At the r²SCAN+rVV10 with HSE06 band edges level, tetragonal SrZnF4 (101) on tetragonal CuGaSe2 (101) shows a valence band lineup (SrZnF4 measured from CuGaSe2) of -4.14 eV and a conduction band lineup (SrZnF4 measured from CuGaSe2) of 2.15 eV. According to r²SCAN+rVV10 with HSE06 band edges, cubic GaSb (110) on SiC (110) [F-43m] has a valence band lineup (GaSb measured from SiC) of 1.81 eV and a conduction band lineup (GaSb measured from SiC) of 0.21 eV. At the r²SCAN+rVV10 with HSE06 band edges level, trigonal CaMg2N2 (0001) on cubic CaF2 (111) shows a valence band lineup (CaMg2N2 measured from CaF2) of 7.33 eV and a conduction band lineup (CaMg2N2 measured from CaF2) of 1.14 eV. According to r²SCAN+rVV10, tetragonal AgGaSe2 (103) on tetragonal CuInSe2 (103), fit 2 (remark: not checked against measurements) has a valence band lineup (AgGaSe2 measured from CuInSe2) of -0.52 eV and a conduction band lineup (AgGaSe2 measured from CuInSe2) of 0.29 eV. According to r²SCAN+rVV10, I-42d ZnSnSb2(110) on F-43m CdTe(110) (remark: not checked against measurements) has a valence band lineup (ZnSnSb2 measured from CdTe) of 0.76 eV and a conduction band lineup (ZnSnSb2 measured from CdTe) of -0.11 eV. According to r²SCAN+rVV10 with HSE06 band edges, cubic BaZrO3 (110) on hexagonal SrIn2P2 (10-10) has a valence band lineup (BaZrO3 measured from SrIn2P2) of -3.82 eV and a conduction band lineup (BaZrO3 measured from SrIn2P2) of -0.14 eV. At the r²SCAN+rVV10 with HSE06 band edges level, P63/mmc WS2(0001) on Pna21 CdP2(100) shows a valence band lineup (WS2 measured from CdP2) of -0.39 eV and a conduction band lineup (WS2 measured from CdP2) of -1.00 eV. According to r²SCAN+rVV10 with HSE06 band edges, orthorhombic InPO4 (112) on cubic AlP (110) has a valence band lineup (InPO4 measured from AlP) of -2.58 eV and a conduction band lineup (InPO4 measured from AlP) of -0.32 eV. According to r²SCAN+rVV10 with HSE06 band edges, tetragonal HfO2 (100) on tetragonal WO3 (001) has a valence band lineup (HfO2 measured from WO3) of 1.08 eV and a conduction band lineup (HfO2 measured from WO3) of 5.72 eV. According to r²SCAN+rVV10 with HSE06 band edges, I-42d AgGaS2(101) on P4/nmm LaOF(001) has a valence band lineup (AgGaS2 measured from LaOF) of 1.29 eV and a conduction band lineup (AgGaS2 measured from LaOF) of -2.83 eV. According to r²SCAN+rVV10 with HSE06 band edges, InSe (0001) [P63/mmc] on tetragonal K2HgO2 (110) has a valence band lineup (InSe measured from K2HgO2) of -0.26 eV and a conduction band lineup (InSe measured from K2HgO2) of -2.42 eV. At the r²SCAN+rVV10 with HSE06 band edges level, tetragonal AgGaTe2 (101) on cubic GaN (110) shows a valence band lineup (AgGaTe2 measured from GaN) of 1.61 eV and a conduction band lineup (AgGaTe2 measured from GaN) of -0.34 eV. According to r²SCAN+rVV10 with HSE06 band edges, rhombohedral Al2O3 (11-23) on tetragonal CaGeN2 (110) has a valence band lineup (Al2O3 measured from CaGeN2) of -2.42 eV and a conduction band lineup (Al2O3 measured from CaGeN2) of 1.76 eV. According to r²SCAN+rVV10 with HSE06 band edges, Fm-3m Cs2PtCl6(111) on R-3 CrGeTe3(0001) has a valence band lineup (Cs2PtCl6 measured from CrGeTe3) of -2.38 eV. According to r²SCAN+rVV10 with HSE06 band edges, hexagonal InGaO3 (0001) on orthorhombic Na2S5 (110) has a valence band lineup (InGaO3 measured from Na2S5) of -2.35 eV and a conduction band lineup (InGaO3 measured from Na2S5) of -1.83 eV. According to r²SCAN+rVV10 with HSE06 band edges, C2/c Bi2Se3O10(100) on Pnma Sb2S3(101) has a valence band lineup (Bi2Se3O10 measured from Sb2S3) of -2.12 eV. At the r²SCAN+rVV10 with HSE06 band edges level, hexagonal MoSe2 (0001) on monoclinic LuTaO4 (010) shows a valence band lineup (MoSe2 measured from LuTaO4) of 3.43 eV and a conduction band lineup (MoSe2 measured from LuTaO4) of -0.88 eV. According to r²SCAN+rVV10 with HSE06 band edges, F-43m CuI(110) on P-4m2 InGaAs2(100) [zincblende (110)] (remark: not checked against measurements) has a valence band lineup (CuI measured from InGaAs2) of -0.44 eV and a conduction band lineup (CuI measured from InGaAs2) of 1.56 eV. At the r²SCAN+rVV10 with HSE06 band edges level, tetragonal Ca4P2O (110) on orthorhombic Sb2Se3 (100) shows a valence band lineup (Ca4P2O measured from Sb2Se3) of 0.82 eV and a conduction band lineup (Ca4P2O measured from Sb2Se3) of 1.51 eV. According to r²SCAN+rVV10 with HSE06 band edges, hexagonal MoSe2 (0001) on orthorhombic PbO (100) has a valence band lineup (MoSe2 measured from PbO) of 0.47 eV and a conduction band lineup (MoSe2 measured from PbO) of -1.03 eV. At the r²SCAN+rVV10 with HSE06 band edges level, orthorhombic Ca2GeO4 (100) on monoclinic As2Se3 (010) shows a valence band lineup (Ca2GeO4 measured from As2Se3) of -0.81 eV and a conduction band lineup (Ca2GeO4 measured from As2Se3) of 2.68 eV. According to r²SCAN+rVV10 with HSE06 band edges, cubic Ca3PN (110) on orthorhombic Ca3GeO (001) has a valence band lineup (Ca3PN measured from Ca3GeO) of -0.97 eV and a conduction band lineup (Ca3PN measured from Ca3GeO) of 0.04 eV. At the r²SCAN+rVV10 with HSE06 band edges level, orthorhombic AlGaN2 (010) [wurtzite (10-10)] on monoclinic ScTaO4 (010) shows a valence band lineup (AlGaN2 measured from ScTaO4) of 1.73 eV and a conduction band lineup (AlGaN2 measured from ScTaO4) of 0.32 eV. According to r²SCAN+rVV10 with HSE06 band edges, cubic InP (110) on hexagonal CaIn2P2 (10-10) has a valence band lineup (InP measured from CaIn2P2) of -1.58 eV and a conduction band lineup (InP measured from CaIn2P2) of -1.34 eV.